DFT results

AgMgInSe3 (Cm) by DD-RSH-CAM with spin-orbit coupling → calculated DD-RSH-CAM minimum direct gap minus fundamental gap 0.02 eV
Mg16Ge10Si6AsN31 (P1, #1) by DD-RSH-CAM with spin-orbit coupling → calculated DD-RSH-CAM minimum direct gap minus fundamental gap 0.01 eV
wurtzite magnesium telluride by DD-RSH-CAM with spin-orbit coupling → calculated DD-RSH-CAM minimum direct gap minus fundamental gap 0.00 eV
Cs2Cd3S4 (Pnma) by DD-RSH-CAM with spin-orbit coupling → calculated DD-RSH-CAM minimum direct gap minus fundamental gap 0.00 eV
MgZn2O3 (Cmc21, #36) by DD-RSH-CAM with spin-orbit coupling → calculated DD-RSH-CAM minimum direct gap minus fundamental gap 0.00 eV
CaCdAlSiAs (P3m1, #156) by DD-RSH-CAM with spin-orbit coupling → calculated DD-RSH-CAM minimum direct gap minus fundamental gap 0.35 eV
spinel ZnGa2O4 (Fd-3m) by DD-RSH-CAM with spin-orbit coupling → calculated DD-RSH-CAM minimum direct gap minus fundamental gap 0.18 eV
trirutile zinc tantalate by DD-RSH-CAM with spin-orbit coupling → calculated DD-RSH-CAM minimum direct gap minus fundamental gap 0.00 eV
chalcopyrite zinc germanium phosphide (I-42d, #122) by DD-RSH-CAM with spin-orbit coupling → calculated DD-RSH-CAM minimum direct gap minus fundamental gap 0.12 eV
TaAsO4 (Pna21, #33) by DD-RSH-CAM with spin-orbit coupling → calculated DD-RSH-CAM minimum direct gap minus fundamental gap 0.06 eV
Zn9O8F2 (P-4m2, #115) by DD-RSH-CAM with spin-orbit coupling → calculated DD-RSH-CAM minimum direct gap minus fundamental gap 0.00 eV
Tl2CuAsO4 (P21, #4) by DD-RSH-CAM with spin-orbit coupling → calculated DD-RSH-CAM minimum direct gap minus fundamental gap 0.40 eV